Computed values

With PBEsol, we obtain for Fe6Co2PtNi in P4mm a formation energy of -0.02 eV/atom.
With rVV10, we obtain for an isolated sheet of Sb6S3Se2Te4 in Cm (1 layer) a formation energy of -0.14 eV/atom.
With HSE06, we obtain for BaRh2Zn2 in I4/mmm (remark: doubtful: it includes the strain energy of another functional's geometry) a formation energy of -0.39 eV/atom.
Calculations on Mg2NiGa3 in Cmcm with HSE06 (remark: doubtful: it includes the strain energy of another functional's geometry) yield a formation energy of -0.27 eV/atom.